Compound & System & Theory & Remark & Result \\
\hline
a Si vacancy with added 4 H near the interface of Si3N4 on Si(001) & 3.8 Å into the Si from interface 1 & HSE06 & one site in one model; the defect moves or rebonds away from this site; includes a wider rearrangement of the stack; not checked against measurements & binding energy of 4 H atoms with respect to free atoms, positive for bound, Fermi level at the Si conduction-band edge 11.31 eV \\
V_Si-4H complex near the HfO2/Si(001) interface & distance from interface 1 3.1 Å, within Si, upper (001) face adjoining HfO2 & r²SCAN & one site in one model; includes a wider rearrangement of the stack; not checked against measurements & −ΔE for the capture of 4 free H atoms, with q = 0 before and after capture 11.83 eV; binding energy of 4 H atoms with respect to free atoms, positive for bound, Fermi level at the Si conduction-band edge 11.83 eV \\
a Si vacancy with added 4 H near the interface of pseudomorphic Si0.75Ge0.25 on Si(001) & 3.4 Å into the Si0.75Ge0.25 from interface 1 & HISS & one site in one model; not checked against measurements & dissociation energy into 4 free H atoms, Fermi level at the VBM of Si0.75Ge0.25 12.60 eV; binding energy relative to 4 atomic H (positive if bound), E_F = E_VBM + E_g of Si0.75Ge0.25 11.52 eV \\
V_SiH_4 complex near the SiO2/Si0.75Ge0.25(001) interface with the Si0.75Ge0.25 strained to Si & 3.5 Å deep in Si0.75Ge0.25, measured from interface 1 & r²SCAN & one site in one model; a nearby site is lower; a lower state of another sort isn't counted; not checked against measurements & binding energy relative to 4 atomic H (positive if bound), E_F = E_VBM + E_g of Si0.75Ge0.25 11.71 eV \\